First-principles data

| Formula | Space group | System | Functional | Remark | Result | experiment |
|---|---|---|---|---|---|---|
| cubic MgSe2 | Pa-3 | at the lattice parameters of MgTe2 | DFT (LDA) | doubtful | hole mass (harmonic mean over directions) 0.774 m_e | - |
| rhombohedral COTe | R3m | - | r²SCAN+D3(BJ) | - | hole mass (harmonic mean over directions) 1.519 m_e | - |
| tetragonal CsLi3S2 | P-4m2 | - | DFT (r2SCAN) | - | hole mass (harmonic mean over directions) 1.305 m_e | - |
| rhombohedral KNCO | R3m | - | DFT (LDA) | - | hole mass (harmonic mean over directions) 2.240 m_e | - |
| C34H44 | P-1 | - | DFT (LDA) | doubtful | hole mass (harmonic mean over directions) 6.702 m_e | - |
| monoclinic K4Pt2Te3Se | Cm | - | TASK | - | hole mass (harmonic mean over directions) 1.574 m_e | - |
| trigonal GeSc4Se7 | P-3m1 | - | TASK | - | hole mass (harmonic mean over directions) 0.798 m_e | - |
| MgAg2ZrSe4 | I-4 | +3.6% biaxial strain in the (001) plane, other dimensions held | DFT (r2SCAN) | - | hole mass (harmonic mean over directions) 1.191 m_e; energy relative to the unstrained cell 20.53 meV/atom; mean in-plane stress, positive in tension 3.064 GPa | - |
| trigonal SrPb2Te3 | P-3m1 | at the lattice parameters of SrSn2Te3 | r²SCAN+rVV10 | - | hole mass (harmonic mean over directions) 0.218 m_e | - |
| cubic Pb2ScNbO6 | Fm-3m | - | DFT-PBEsol | - | hole mass (harmonic mean over directions) 0.452 m_e | - |
| α-AgGaO2 | R-3m | +1.6% uniaxial strain along [0001], other dimensions held | DFT-PBEsol | doubtful | hole mass (harmonic mean over directions) 0.669 m_e | - |
| cubic LiLuRhSb | F-43m | - | HLE16 | - | hole mass (harmonic mean over directions) 0.174 m_e | - |
| C18H16S2 | P21/c | at 1.5 GPa | r²SCAN+D3(BJ) | doubtful: two programs disagree under rVV10 | hole mass (harmonic mean over directions) 3.194 m_e | - |
| rhombohedral SrGeCl6 | R-3m | - | DFT-PBEsol | - | hole mass (harmonic mean over directions) 2.583 m_e; elastic constant C11 6.37 GPa; elastic constant C12 2.76 GPa; elastic constant C13 11.88 GPa; elastic constant C33 70.03 GPa | - |
| BaCaMo2O8 | I-4 | - | DFT (LDA) | doubtful | hole mass (harmonic mean over directions) 2.491 m_e | - |
| monoclinic AlNbO4 | - | uniaxial strain ∥ [010]: -0.75% | r²SCAN+D3(BJ) | - | hole mass (harmonic mean over directions) 2.885 m_e; energy relative to the unstrained cell 0.603 meV/atom; uniaxial stress, positive in tension -2.211 GPa | - |
| tetragonal MgLi2SiS4 | I-42m | - | DFT-PBEsol | - | hole mass (harmonic mean over directions) 1.423 m_e; shear modulus (Hill average) 18.57 GPa; Young's modulus (Hill average) 49.09 GPa; elastic constant C11 68.14 GPa; elastic constant C12 45.26 GPa | - |
| MgAlInSiO6 | R3 | - | vdW-DF-cx | - | hole mass (harmonic mean over directions) 2.027 m_e | - |
| Hg2Zn5S7 | I-4m2 | -3% biaxial strain in the (001) plane, other dimensions held | DFT (r2SCAN) | - | hole mass (harmonic mean over directions) 0.439 m_e; energy relative to the unstrained cell 19.49 meV/atom; mean in-plane stress, positive in tension -5.233 GPa | - |
| monoclinic Sr2Ti3O8 | C2/m | - | DFT-PBEsol | - | hole mass (harmonic mean over directions) 2.072 m_e | - |
| triclinic C28H12F4N4O2S2 | P-1 | at 2 gigapascals | r²SCAN+D4 | doubtful | hole mass (harmonic mean over directions) 1.101 m_e | - |
| pretulite (ScPO4) | - | uniaxial strain ∥ [100]: +0.8% | DFT-PBEsol | doubtful | hole mass (harmonic mean over directions) 2.509 m_e | - |
| monoclinic Ag2ZnSiSSe3 | Cm | biaxial ε∥ = -1.2%, (001) plane | DFT-PBEsol | doubtful | hole mass (harmonic mean over directions) 0.391 m_e | - |
| CdZnS2 | P3m1 | -2% biaxial strain in the (0001) plane | DFT-PBEsol | - | hole mass (harmonic mean over directions) 0.426 m_e; energy relative to the unstrained cell 6.875 meV/atom; mean in-plane stress, positive in tension -2.364 GPa | - |
| monoclinic BaSiSe3 | C2/m | - | DFT-PBEsol | doubtful | hole mass (harmonic mean over directions) 0.759 m_e | - |
| trigonal LaBiCu2O4 | P-3m1 | at the lattice parameters of LaYCu2O4 | SCAN | - | hole mass (harmonic mean over directions) 2.051 m_e | - |
| SrPbLa2CoTe2O12 | R3 | - | r²SCAN+rVV10 | doubtful | hole mass (harmonic mean over directions) 7.704 m_e | - |
| monoclinic GaTe | - | - | r²SCAN+D3(BJ) | - | hole mass (harmonic mean over directions) 0.371 m_e | hole mass = 1.34 m_e (monoclinic) |
| WO3 | P-421m | -1.6% uniaxial strain along [001] | hybrid DFT (HSE06) | doubtful | hole mass (harmonic mean over directions) 1.607 m_e | - |
| tetragonal Ag2MnSiSe4 | I-4 | - | DFT (r2SCAN) | doubtful | hole mass (harmonic mean over directions) 1.241 m_e | - |
| wurtzite BP | - | applied [1-100]–[11-20] shear of +6.75% | DFT (r2SCAN) | - | hole mass (harmonic mean over directions) 0.340 m_e; energy relative to the unstrained cell 30.90 meV/atom; shear stress 12.58 GPa | - |
| orthorhombic Be3ZnTe3S | Imm2 | Cm ordering, 42% unlike pairs | DFT-PBEsol | - | hole mass (harmonic mean over directions) 0.298 m_e; energy relative to the R3m order 5.546 meV/atom | - |